First-principles data

## Cd$_5$HgSTe$_5$ (space group #8)
PET-OMat-S (machine-learned potential) results
arithmetic mean of the Voigt and Reuss shear moduli: 13.12 GPa
Young's modulus (Voigt–Reuss–Hill average): 35.13 GPa
ν$_H$: 0.339
longitudinal sound velocity v$_l$ (polycrystalline): 3.064 km/s
speed of sound (shear waves, polycrystal): 1.512 km/s
elastic-constant Debye temperature T$_D$: 155.2 K

## Si$_2$GeO$_6$ (space group #21), -1% biaxial strain parallel to (001)
PET-OMAD-S+D3(BJ) (machine-learned potential) results
average volume per atom: 14.4 Å³ per atom